Calculations on the reaction O-HfBr3* + H2O + H2O → O-HfBr2(OH)* + HBr + H2O (co-reactant's ligand exchange; following O-H* + HfBr4 → O-HfBr3* + HBr; the grafted Hf is bonded to one O and one OH of the surface) on hydroxylated α-cristobalite SiO2(101) with 4.9 single silanols per nm² (A = 1.63 nm² per surface cell) with r²SCAN+rVV10 (remark: the saddle covers only part of the step) yield a H-O distance at the transition state (a bond that the reaction forms) of 1.08 Å, a H-Br distance at the transition state (a bond that the reaction forms) of 1.91 Å, a Hf-O distance at the transition state (a bond that the reaction forms) of 2.03 Å, a O-H distance at the transition state (a bond that the reaction breaks, shorter of two) of 1.07 Å, a O-H distance at the transition state (a bond that the reaction breaks, longer of two) of 1.37 Å and a Hf-Br distance at the transition state (a bond that the reaction breaks) of 4.11 Å.
With r²SCAN+rVV10, we obtain for the reaction H2O → OH* + H* (dissociative adsorption) on (0001) face of ruthenium with 0.25 monolayer of atomic oxygen in a (2×2) superstructure on threefold hcp sites (A = 1.01 nm² per surface cell) a H-O distance at the transition state (a bond that the reaction breaks) of 1.49 Å and a lower bound on the transition state's imaginary frequency of 188 cm-1.
With r²SCAN+rVV10, we obtain for the reaction C3H7O* → C3H6 + O* + H* at a full inhibitor layer of isopropanol (bound by iPrOH + OH* → C3H7O* + H2O; 5.0 per nm²) on amorphous HfO2 with 6.7×10¹⁴ OH/cm² (A = 1.19 nm² per cell) (remark: one patch of a glass that a learned potential made) a H-O distance at the transition state (a bond that the reaction forms) of 1.33 Å, a O-C distance at the transition state (a bond that the reaction breaks) of 2.21 Å, a C-H distance at the transition state (a bond that the reaction breaks) of 1.28 Å and a lower bound on the transition state's imaginary frequency of 833 cm-1.
Calculations on the reaction aniline → NHPh* + H* (by N-H scission) on bare amorphous Al2O3 (1.11 nm² cell) with r²SCAN+rVV10 (remark: one patch of a glass that a learned potential made) yield a H-O distance at the transition state (a bond that the reaction forms) of 1.25 Å, a N-Al distance at the transition state (a bond that the reaction forms) of 1.93 Å, a N-H distance at the transition state (a bond that the reaction breaks) of 1.31 Å, a lower bound on the transition state's imaginary frequency of 1211 cm-1 and a zero-point correction to the transition-state energy (relative to the separated reactants) of -0.08 eV.
With r²SCAN+rVV10, we obtain for the reaction C5H9O2* + H2O → tBuCOOH + OH* at a full inhibitor layer of pivalic acid (bound by tBuCOOH → C5H9O2* + ½ H2; 3.4 per nm²) on pristine Cu(111) (A = 1.48 nm² per cell) a H-O distance at the transition state (a bond that the reaction forms) of 1.22 Å, a O-H distance at the transition state (a bond that the reaction breaks) of 1.18 Å, a O-Cu distance at the transition state (a bond that the reaction breaks, shorter of two) of 2.04 Å, a O-Cu distance at the transition state (a bond that the reaction breaks, longer of two) of 3.40 Å, a lower bound on the transition state's imaginary frequency of 308 cm-1 and a zero-point correction to the transition-state energy (relative to the separated reactants) of -0.04 eV.
Calculations on the reaction Ru(EtCp)* + H2 → RuH(EtCp)* + H* (with that H on an atom that held the fragment) on β-Si3N4(0001) with 6.0 OH and 6.0 NH per nm², carrying the product of O-H* + Ru(EtCp)2 → O-Ru(EtCp)* + EtCpH (1.50 nm² cell) with r²SCAN+rVV10 (remark: the slab has a lower form) yield a H-O distance at the transition state (a bond that the reaction forms) of 1.22 Å, a Ru-H distance at the transition state (a bond that the reaction forms) of 1.75 Å, a H-H distance at the transition state (a bond that the reaction breaks) of 1.11 Å, a lower bound on the transition state's imaginary frequency of 1107 cm-1 and a zero-point correction to the transition-state energy (relative to the separated reactants) of 0.08 eV.
With r²SCAN+rVV10, we obtain for the reaction H2 → H* + H* on amorphous MoO3 with 4.1 OH/nm² (model of the native oxide on Mo) (A = 1.46 nm² per cell) (remark: one patch of a glass that a learned potential made) a H-O distance at the transition state (a bond that the reaction forms) of 1.20 Å, a H-Mo distance at the transition state (a bond that the reaction forms) of 1.90 Å, a H-H distance at the transition state (a bond that the reaction breaks) of 1.00 Å and a lower bound on the transition state's imaginary frequency of 727 cm-1.
With r²SCAN+rVV10, we obtain for the reaction AcOH → OAc* + H* (by O-H scission; AcOH = acetic acid) on non-crystalline RuO2 skin on Ru(0001) carrying 3.8 OH groups per nm² (native oxide of ruthenium, modelled) (A = 1.57 nm² per cell) (remark: one patch of a glass that a learned potential made; the saddle may be that of another motion) a H-O distance at the transition state (a bond that the reaction forms) of 2.18 Å, a O-H distance at the transition state (a bond that the reaction breaks) of 0.98 Å and a lower bound on the transition state's imaginary frequency of 90 cm-1.
With r²SCAN+rVV10, we obtain for the reaction Hacac → acac* + H* (by O-H scission; Hacac = acetylacetone (enol)) on native oxide of Co metal (wurtzite CoO(0001) model, 5.7 bridging OH groups per nm²) (A = 1.40 nm² per cell) (remark: the saddle may be that of another motion) a H-O distance at the transition state (a bond that the reaction forms) of 0.97 Å, a O-Co distance at the transition state (a bond that the reaction forms) of 2.13 Å, a O-H distance at the transition state (a bond that the reaction breaks) of 1.97 Å and a lower bound on the transition state's imaginary frequency of 105 cm-1.
With r²SCAN+rVV10, we obtain for the reaction O-H* + RuO4 → O-RuO3(OH)* on hydroxylated monoclinic ZrO2(-111), with 4.5 bridging OH per nm² (1.33 nm² cell) a H-O distance at the transition state (a bond that the reaction forms) of 1.16 Å, a Ru-O distance at the transition state (a bond that the reaction forms) of 2.19 Å, a O-H distance at the transition state (a bond that the reaction breaks) of 1.28 Å, a lower bound on the transition state's imaginary frequency of 1261 cm-1 and a zero-point correction to the transition-state energy (relative to the separated reactants) of -0.08 eV.
With r²SCAN+rVV10, we obtain for the reaction OH* + EtOH → OEt* + H2O (EtOH = ethanol) on TiN(111) surface with a full O monolayer at bulk-continuation N sites, one in three O present as O-H (A = 0.93 nm² per cell) a H-O distance at the transition state (a bond that the reaction forms) of 1.15 Å, a Ti-O distance at the transition state (a bond that the reaction forms) of 2.03 Å, a O-H distance at the transition state (a bond that the reaction breaks) of 1.16 Å, a Ti-O distance at the transition state (a bond that the reaction breaks, shortest of 3) of 2.05 Å, a Ti-O distance at the transition state (a bond that the reaction breaks, longest of 3) of 3.34 Å and a lower bound on the transition state's imaginary frequency of 124 cm-1.